Ba₂ZnGa (#123); mBEEF; electronic DOS in a window of about ±0.2 eV centered on the Fermi energy 0.751 states/eV per atom; avg. Fermi velocity vF 4.098 10⁵ m/s
YbNi₄Cd (#216), (111)-plane biaxial strain: -3%; HSE06 hybrid DFT; electronic DOS in a window of about ±0.2 eV centered on the Fermi energy 0.538 states/eV per atom; energy relative to the unstrained structure 19.27 meV atom⁻¹; direction-averaged in-plane stress σip (positive for tension) -7.790 GPa
LuAgO (P4/nmm); HISS; electronic DOS in a window of about ±0.2 eV centered on the Fermi energy 0.145 states/eV per atom
Y3RhZn2 (P4/mmm); DFT-LDA; electronic DOS in a window of about ±0.2 eV centered on the Fermi energy 0.735 states/eV per atom
Al₅N₂As₃ (#160), cell parameters taken from Al₅N₂P₃; DFT-LDA; electronic DOS in a window of about ±0.2 eV centered on the Fermi energy 0.119 states/eV per atom
Zr2VFe3 (R-3m); PBEsol+SOC (remark: doubtful); electronic DOS in a window of about ±0.2 eV centered on the Fermi energy 1.080 states/eV per atom; highest atom-resolved orbital moment mL in absolute value 0.049 μB
ScRuCoP2 (I-4m2); MS1; electronic DOS in a window of about ±0.2 eV centered on the Fermi energy 0.364 states/eV per atom
MoNi₆In (#123); DFT (PBEsol); electronic DOS in a window of about ±0.2 eV centered on the Fermi energy 0.868 states/eV per atom; Hill shear modulus 90.20 GPa; Hill-averaged Young's modulus 236.7 GPa; elastic tensor component C11 300.2 GPa; elastic tensor component C12 167.1 GPa; elastic tensor component C13 167.1 GPa